| compound | system | method | remark | result |
|---|---|---|---|---|
| clean Si(111)-2×2 adatom surface | reaction SiH3CH3(g) → SiH2CH3* + H* (dissociative adsorption; SiH2CH3 goes to the Si rest atom and H to the Si adatom) at an adatom and the nearest rest atom (bare Si and bare Si), 1.54 nm² simulation cell | RPBE//r2SCAN+rVV10 | not checked against measurements | adsorption energy prior to reaction, negative for binding 0.12 eV; reaction energy ΔE, separated reactants → product -1.28 eV |
| amorphous SiO2 with 4.1 OH per nm² | etch step (*O)SiF3 + H2O(g) → *OH + SiF3(OH)(g) (H2O breaking the last Si-O back bond; once the site has reacted with 2 HF), at a site where one Si atom starts bonded to F at 1.57, F at 1.57, F at 1.57, O at 1.59 Å, 1.45 nm² cell | ωB97M-V//r2SCAN+rVV10 with a CCSD(T) cluster correction | not checked against measurements; one patch of a glass that a learned potential made; one site of one small amorphous model; the surface is metastable, as it has a lower form | pre-reaction adsorption energy, negative for a bound state -0.79 eV; energy of reaction between the separated reactants and the separated products 0.33 eV; reaction energy before product desorption, relative to the separated reactants -0.29 eV; product desorption energy 0.62 eV |
| H-covered Si0.5Ge0.5(001)-2×1, strained to the lattice of Si (−2.0%) | reaction GeH4(g) + H* → GeH3* + H2(g) (exchange with a surface group; the molecule's Ge atom gives one of its own H atoms to the leaving group, and takes the surface's) at a surface Si atom, 2.36 nm² cell | rev-vdW-DF2//r2SCAN+rVV10 | not checked against measurements; one random arrangement of the alloy | adsorption energy prior to reaction, negative for binding -0.20 eV; E(separated products) − E(separated reactants) -0.35 eV; reaction energy ΔE, separated reactants → adsorbed products (before desorption) -0.37 eV; desorption energy of the gaseous product 0.03 eV |
| otherwise hydrogen-terminated 4H-SiC(0001) surface with steps one bilayer high | reaction C2H2(g) → C2H2* (addition to dangling bonds; one C atom bonds to each site) at two neighbouring atoms of a step's edge (bare C and bare C), 2.62 nm² simulation cell | RPBE//r2SCAN+rVV10 | not checked against measurements | adsorption energy prior to reaction, negative for binding 0.08 eV; reaction energy ΔE, separated reactants → product -3.37 eV |